First-principles data

MnFe2In3 (P4/mmm) / r2SCAN (remark: not the ground state; doubtful: it relaxed to a cell whose proportions differ from the given one's by over 8%) / density of states within about 0.2 eV of the Fermi level 0.467 states/eV per atom / spin polarisation near the Fermi level -32.54 % / shear modulus (Hill average) 44.49 GPa / Young's modulus (Hill average) 113.6 GPa / elastic constant C11 182.6 GPa / elastic constant C12 43.87 GPa